When titanium at the Σ5 (001) twist grain boundary in face-centered cubic iridium (one segregated atom for every 0.74 nm² of boundary) is calculated with PBEsol (remark: only its sign in r2SCAN was checked against measurements), the Rice-Wang strengthening energy per solute atom (positive = strengthening, negative = embrittling), solute in its most stable site on either fracture surface is -0.11 eV. When AsCuHfSi in P4/nmm, No. 129 (crystal structure from r2SCAN) is calculated with r2SCAN, the resistivity–mean free path product for transport along a, constant-λ approximation is 22.9 ×10⁻¹⁶ Ω m², the resistivity–mean free path product for transport along c, constant-λ approximation is 72.3 ×10⁻¹⁶ Ω m² and the constant-mean-free-path ρλ (harmonic mean over the three principal axes) is 29.6 ×10⁻¹⁶ Ω m². When a substrate-free HfO2 film with a thickness of 8 cation layers, cut parallel to the (101) plane of the polar Pca21 crystal (polar axis along c, 1 H2O adsorbed on each surface per 36 Å² cell) is calculated with LDA on r²SCAN+rVV10 geometries (remark: not checked against measurements; includes the effect of the field from its faces' net charge; it may have no barrier to the lower form; only metastable), the surface excess energy per unit area relative to the parent crystal and gaseous H2O at 0 K, averaged over both sides is 1.049 J m-2 and the relative energy (references: bulk monoclinic P21/c and free H2O, 0 K) is 346.5 meV per cation. When gaseous GeS2⁺ (doublet, cation of: germanium disulfide) is calculated with ωB97X-D3(BJ), the net atomic charge of germanium in the Hirshfeld scheme is 0.63 e, the min. signed Hirshfeld charge on one S atom is 0.12 e, the most positive sulfur Hirshfeld atomic charge is 0.25 e, the Hirshfeld spin density on Ge is -0.08, the lowest Hirshfeld spin population on a single S atom is 0.29 and the highest S Hirshfeld spin population is 0.79. When the gas-phase protolysis Ir(MeCp)(cod) + HCl → Ir(cod)Cl + MeCpH (MeCpH: 1-methylcyclopentadiene, cod: 1,5-cyclooctadiene) is calculated with transition-state theory with Eckart tunneling on ωB97M-V//ωB97X-D3(BJ) (remark: this method missed its lab check on rates), the log₁₀ reaction probability per collision (100 °C, high-pressure limit) is -18.9, the log₁₀ reaction probability per collision (200 °C, high-pressure limit) is -15.9, the log₁₀ reaction probability per collision (300 °C, high-pressure limit) is -13.9 and the log₁₀ reaction probability per collision (400 °C, high-pressure limit) is -12.5. When an interstitial iron atom in MgO is calculated with r²SCAN with HSE06 band edges (remark: a lower state may be missing; such peaks were too low in GaN), the luminescence peak if a centre of charge +1 captures a hole radiatively is 1.90 eV. We ran PBEsol on rescaled r²SCAN geometries on a freestanding 1.67-nm-thick (001)-oriented thin film of NiSi in Pnma, No. 62 (24-atomic-layer slab, Si-terminated on both sides, unrelaxed spacing of 0.59 Å to the subsurface Ni layer) (remark: this method missed its lab check on elements' work functions) and found that its work function Φ is 4.54 eV. We ran B2GP-PLYP-D3(BJ)//ωB97X-D3(BJ) on the gas-phase dissociative ionization e⁻ + Ru(CO)3(tBu-dad) → Ru(CO)3⁺ + tBu-dad + 2 e⁻ (tBu-dad: 1,4-di-tert-butyl-1,4-diazabutadiene) (remark: not checked against measurements; spin-contaminated) and found that its thermodynamic energy threshold E_thr at 0 K is 10.37 eV. When Si-Ge bond breaking by HF2⁻(aq) in SiGe modeled as a SiH2(OH)-GeH3 cluster (associative attack at 1 molar etchant, with 3 more water molecules included explicitly) is calculated with LC-ωPBE-D3(BJ)/SMD//B3LYP-D4 (remark: this method missed its lab check; ωB97M-V's barriers for Ge and SiGe are far above those from measured etch rates), the Gibbs free energy of activation ΔG‡ at 25 °C for the greatest climb from the reactants or any previously reached minimum is 68.6 kJ mol⁻¹ and the log₁₀(k_TST/s⁻¹) per bond (25 °C, [etchant] = 1 M) is 0.8. When the reaction SiH2FCl(g) + e⁻ → SiHFCl(g) + H⁻(g) is calculated with CCSD(T)//ωB97X-D3(BJ) (remark: not checked against measurements), the thermodynamic energy threshold E_thr at 0 K is 3.30 eV. When the reaction H2O* + O* → 2 OH* on Si-terminated C49-TiSi2(021) (axes a < c < b) is calculated with rev-vdW-DF2 (remark: this method missed its lab check), the E_act vs. separately adsorbed reactants is 0.04 eV. We ran HSE06 on r²SCAN geometries on an In atom (bonded to 6 O; 3.43 Å from the defect) at interstitial H (charge -1; as H on metal; nearest metals Zn at 1.7 Å, In at 1.9 Å, Ga at 2.4 Å, Zn at 3.2 Å and In at 3.3 Å) in amorphous In-Ga-Zn oxide (In:Ga:Zn = 3:1:2) (remark: such values missed their lab check, which had only other elements; a learned potential made the glass; usually not the lowest form at this charge) and found that its indium-115 quadrupolar coupling C_Q is 182 MHz. When an interstitial O2 molecule in a-InGaZnO of composition In:Ga:Zn = 1:2:1 (site by a void, relaxed structure for q = 0: triplet O2, r(O–Zn) = 2.32 Å at one end, no O–metal bond at the other) is calculated with r2SCAN (remark: a learned potential made the glass; not checked against measurements, and a related check on crystals missed; one site in one model), the (0/-2) thermodynamic transition level below the conduction band edge is 0.54 eV, the (0/-1) thermodynamic transition level below the conduction band edge is 0.70 eV and the (-1/-2) thermodynamic transition level below the conduction band edge is 0.39 eV. When Sn on Te's site in free-standing monolayer 2H-MoTe2 is calculated with r²SCAN+rVV10 (remark: such values missed their lab check), the (+1/0) thermodynamic transition level above the valence band edge is -0.10 eV, the donor ionization energy (+1/0) is 1.27 eV, the vacuum-referenced (+1/0) charge transition level is -5.17 eV, the acceptor ionization energy (0/-1) is 0.73 eV, the (0/-1) thermodynamic transition level below the conduction band edge is 0.44 eV and the vacuum-referenced (0/-1) charge transition level is -4.35 eV. When Pt3 cluster on Ti(0001) (lowest total energy among the structures sampled, no cluster-surface reaction) is calculated with PBEsol (remark: the same calculation in r2SCAN+rVV10 missed its lab check; includes a change of the slab's own moment; the program warned about an electronic state; the slab's magnetism may be an artefact), the energy gain per atom on clustering of isolated adatoms (positive if clustering is favorable) is -0.05 eV, the E_(N−1) + E_1 − E_N (adsorbed clusters and isolated adatom) is -0.02 eV, the E_form per atom (vs. bulk metal) is -1.44 eV and the E_b/n relative to isolated gas-phase atoms (positive = bound) is 7.85 eV. When a shorted metal-ferroelectric-metal structure of Pca2_1 Hf0.5Zr0.5O2(001) with Zr-terminated ZrB2(0001) as top and bottom electrodes (8 cation planes in the ordered alloy film, lattice mismatch taken up by straining the AlB2-type ZrB2, sharp-interface monodomain model, polarization relative to the cubic fluorite parent) is calculated with LDA on r²SCAN+rVV10 geometries (remark: not checked against measurements; the film became distorted at an interface), the out-of-plane electric field E_film (negative if opposed to the polarization P) is -1.8 MV/cm.